Calculated properties

Bi3In4SbS4 [#1] | r²SCAN+D3(BJ) | mean distance from Bi to its 3 nearest neighbours: 2.949 Å